First-principles data

- cation-first In4PAs3/Al3GaSb4 at +0% strain with Ge–Ge pairs: DFT-PBEsol absolute value of the barrier strain 1.85 %
- K2MgAs2O7 [P-42_1m]: DFT-r2SCAN crystallographic density Dx 3.10 g/cc, energy relative to the most stable decomposition products -3 meV per atom, energy of cohesion 4.38 eV per atom
- BiZnO2Cl [P2_1/m]: r2SCAN+rVV10 average volume per atom 17.7 A^3/atom
- RaSrNi2Si2 [C2221]: DFT-r2SCAN crystallographic density Dx 5.67 g/cc, energy relative to the most stable decomposition products 27 meV per atom, energy of cohesion 4.11 eV per atom, density of states at the Fermi level 0.67 per eV per atom